According to r2SCAN+SOC, Rb4LaAc3S8 (space group R-3m) has a spin splitting of the valence band of 0.00 meV, a linear-in-k valence-band spin-splitting parameter of 0.00 eV Å, a conduction-band spin splitting of 0.00 meV and a conduction-band spin-splitting coefficient α of 0.00 eV Å.

According to r2SCAN+SOC, LiHfON (space group P4/mmm, tetragonal) has a spin splitting of the valence band of 0.00 meV, a linear-in-k valence-band spin-splitting parameter of 0.00 eV Å, a conduction-band spin splitting of 0.00 meV and a conduction-band spin-splitting coefficient α of 0.00 eV Å.

At the r2SCAN+SOC level, Rb2LiAlBi2 (space group Ibam, orthorhombic) shows a spin splitting of the valence band of 0.00 meV, a linear-in-k valence-band spin-splitting parameter of 0.00 eV Å, a conduction-band spin splitting of 0.00 meV and a conduction-band spin-splitting coefficient α of 0.00 eV Å.

At the r2SCAN+SOC level, SiH2Br6 (space group C2/c, monoclinic) shows a spin splitting of the valence band of 0.00 meV, a linear-in-k valence-band spin-splitting parameter of 0.00 eV Å, a conduction-band spin splitting of 0.00 meV and a conduction-band spin-splitting coefficient α of 0.00 eV Å.

At the r2SCAN+SOC level, C16H13NO3 (space group P-1, triclinic) shows a spin splitting of the valence band of 0.00 meV, a linear-in-k valence-band spin-splitting parameter of 0.00 eV Å, a conduction-band spin splitting of 0.00 meV and a conduction-band spin-splitting coefficient α of 0.00 eV Å.

At the r2SCAN+SOC level, C24H28N4O4 (space group P-1, triclinic) shows a spin splitting of the valence band of 0.00 meV, a linear-in-k valence-band spin-splitting parameter of 0.00 eV Å, a conduction-band spin splitting of 0.00 meV and a conduction-band spin-splitting coefficient α of 0.00 eV Å.

At the r2SCAN+SOC level, niobium dioxide bromide (space group Pnma, orthorhombic) shows a spin splitting of the valence band of 0.00 meV, a linear-in-k valence-band spin-splitting parameter of 0.00 eV Å, a conduction-band spin splitting of 0.00 meV and a conduction-band spin-splitting coefficient α of 0.00 eV Å.

At the r2SCAN+SOC level, Cs3AuCl2 (space group Immm, orthorhombic) shows a spin splitting of the valence band of 0.00 meV, a linear-in-k valence-band spin-splitting parameter of 0.00 eV Å, a conduction-band spin splitting of 0.00 meV and a conduction-band spin-splitting coefficient α of 0.00 eV Å.